DFT results

Task: estimate the PBEsol result for zinc blende AlN co-doped with 16.7% Be and 16.7% Hf on the cation sites (fully relaxed, single Al32Be8Hf8N48 SQS) (remark: not checked against measurements).
Answer: unit-cell parameter a 4.409 Å

Task: estimate the LDA result for N-substituted o-HfO2 (Pca2₁, polar) with N on 3.12% of anion sites and compensating vacancies on 1.56% of O sites ((111)-oriented film, +2% biaxial strain, Hf32O61N2 supercell) (remark: not checked against measurements).
Answer: unit-cell parameter a 5.233 Å, b 5.021 Å and unit-cell parameter c 5.043 Å

Task: estimate the r²SCAN+rVV10 result for the 8-formula-unit CaTiO3 perovskite supercell with 6 La substituted for Ca and 6 Al for Ti (one quasi-random cell, stress-free, space group Amm2, pseudocubic axes a ≤ b ≤ c) (remark: not checked against measurements).
Answer: cell parameter a 3.787 Å, lattice constant b 3.800 Å, c-axis length 3.800 Å, formula-unit volume 54.68 Å^3, mean interoctahedral B–X–B bond angle 167.0 deg and maximum angular distortion of the unit cell from 90° 0.1 deg

Q: What does LDA give for zinc-blende-type GaN alloyed with Yb at a cation fraction of 33.3% (fully relaxed, single Ga32Yb16N48 SQS) (remark: not checked against measurements)?
A: The unit-cell parameter a is 4.661 Å.

Q: What does r2SCAN give for polar orthorhombic (space group No. 29) Hf0.5Zr0.5O2 with Mg on 3.12% of cation sites, compensating V_O on 1.56% and uncompensated V_O on 3.12% of O sites (fully relaxed, single Zr16Hf15MgO61 SQS) (remark: not checked against measurements)?
A: The unit-cell parameter a is 5.238 Å, the b is 5.048 Å and the unit-cell parameter c is 5.078 Å.

Q: What does r²SCAN+rVV10 give for zinc blende GaN co-doped with 8.33% Ca and 8.33% Ti on the cation sites (fully relaxed, single Ga40Ca4Ti4N48 SQS) (remark: not checked against measurements)?
A: The unit-cell parameter a is 4.557 Å.

Task: estimate the r2SCAN result for layered hexagonal AlN co-doped with 8.33 cat% Ca and 4.17 cat% V, held flat (fully relaxed, single Al42Ca4V2N48 SQS) (remark: not checked against measurements).
Answer: unit-cell parameter a 3.347 Å and unit-cell parameter c 4.232 Å

Task: estimate the r2SCAN result for cation-deficient wurtzite Al0.75Sc0.25N with 2.08% of cation sites vacant to compensate O on 6.25% of anion sites ((0001) film, equibiaxial strain +3%, one SQS realization, cell contents Al35Sc12N45O3) (remark: not checked against measurements).
Answer: unit-cell parameter a 3.322 Å and unit-cell parameter c 4.857 Å

Q: What does r2SCAN give for polar o-Hf0.5Zr0.5O2 with 6.25% of the cations replaced by Ti ((111) film, equibiaxial strain -3%, one SQS realization, cell contents Hf15Zr15Ti2O64) (remark: not checked against measurements)?
A: The unit-cell parameter a is 5.186 Å, the b is 4.981 Å and the unit-cell parameter c is 5.016 Å.

Q: What does r2SCAN give for planar-constrained hexagonal h-AlN with 16.7% of the cations replaced by Sc (in-plane lattice fixed to that of wurtzite (0001) at -2% biaxial strain, one Al40Sc8N48 special quasirandom structure) (remark: not checked against measurements)?
A: The unit-cell parameter a is 3.120 Å and the unit-cell parameter c is 4.577 Å.

Task: estimate the r2SCAN result for Cu3Au-type Zr3In.
Answer: a-axis lattice constant 4.466 Å
In the lab, it shows a = 4.46 Å (L1_2).

Task: estimate the r2SCAN result for wurtzite-type ZnO with magnesium substituted on 16.7% of the cation sites ((0001) film, equibiaxial strain +1%, one SQS realization, cell contents Zn40Mg8O48) (remark: not checked against measurements).
Answer: unit-cell parameter a 3.273 Å and unit-cell parameter c 5.137 Å

Q: What does PBEsol give for planar-constrained hexagonal h-ZnO with 16.7% of the cations replaced by Sr (fully relaxed, single Zn40Sr8O48 SQS) (remark: not checked against measurements)?
A: The unit-cell parameter a is 3.521 Å and the unit-cell parameter c is 4.683 Å.

Q: What does r2SCAN give for bismuth-doped HfO2 in the polar Pca2_1 phase, Bi on 12.5% of cation sites with compensating V_O on 3.12% of O sites (fully relaxed, single Hf28Bi4O62 SQS) (remark: not checked against measurements)?
A: The unit-cell parameter a is 5.338 Å, the b is 5.086 Å and the unit-cell parameter c is 5.118 Å.

Q: What does r2SCAN give for (Li, Sc)-codoped w-ZnO with Li on 16.7% and Sc on 16.7% of cation sites (fully relaxed, single Zn32Li8Sc8O48 SQS) (remark: not checked against measurements)?
A: The unit-cell parameter a is 3.307 Å and the unit-cell parameter c is 4.983 Å.

Task: estimate the r²SCAN+rVV10 result for CaGeO3 perovskite (SG Pnma, σ_ij = 0, pseudocubic a ≤ b ≤ c).
Answer: cell parameter a 3.719 Å, lattice constant b 3.723 Å, c-axis length 3.723 Å and formula-unit volume 51.55 Å^3

Q: What does LDA give for scandium-doped Hf0.5Zr0.5O2 in the polar Pca2_1 phase, Sc on 6.25% of cation sites with compensating V_O on 1.56% of O sites ((111) film, equibiaxial strain +3%, one SQS realization, cell contents Hf15Zr15Sc2O63) (remark: not checked against measurements)?
A: The unit-cell parameter a is 5.244 Å, the b is 5.055 Å and the unit-cell parameter c is 5.075 Å.

Task: estimate the HSE06 result for (Li, Si)-codoped w-GaN with Li on 2.08% and Si on 4.17% of cation sites (fully relaxed, single Ga45Si2LiN48 SQS) (remark: not checked against measurements).
Answer: unit-cell parameter a 3.175 Å and unit-cell parameter c 5.160 Å

Q: What does PBEsol give for Sr3Hf2O7 in the Ruddlesden-Popper structure ((001) film at +2% biaxial strain, space group Cmc21, the ideal Ruddlesden-Popper cell's axes a ≤ b) (remark: not checked against measurements)?
A: The cell parameter a is 4.162 Å, the lattice constant b is 4.162 Å, the c-axis length is 20.410 Å, the formula-unit volume is 176.75 Å^3 and the mean interoctahedral B–X–B bond angle is 160.1 deg.

Task: estimate the r²SCAN+rVV10 result for wurtzite AlN with La on 8.33% of the cation sites, with the dopants filling whole columns along c (stress-free, Al44La4N48 cell) (remark: not checked against measurements).
Answer: unit-cell parameter a 3.168 Å and unit-cell parameter c 5.101 Å

Task: estimate the r2SCAN result for polar orthorhombic (Pca21) HfO2 with Ce on 18.8% of the cation sites (stress-free, one quasi-random Hf26Ce6O64 cell).
Answer: unit-cell parameter a 5.305 Å, b 5.121 Å and unit-cell parameter c 5.146 Å

Q: What does LDA give for zinc blende GaN co-doped with 16.7% Ca and 16.7% Hf on the cation sites (fully relaxed, single Ga32Ca8Hf8N48 SQS) (remark: not checked against measurements)?
A: The unit-cell parameter a is 4.641 Å.

Q: What does r²SCAN+rVV10 give for zinc-blende-type AlN alloyed with Er at a cation fraction of 50% (fully relaxed, single Al24Er24N48 SQS) (remark: not checked against measurements)?
A: The unit-cell parameter a is 4.770 Å.

Task: estimate the LDA result for TiO2:Y (rutile, 2 Y_Ti + 1 V_O in 8 f.u.) (coherent epitaxial (101) film on IrO2, most stable of the arrangements tested, P1 structure, in the ideal rutile frame) (remark: not checked against measurements; the rutile cell is partly reconstructed).
Answer: cell parameter a 4.616 Å, lattice constant b 4.447 Å, c-axis length 3.179 Å, formula-unit volume 32.33 Å^3 and maximum angular distortion of the unit cell from 90° 6.9 deg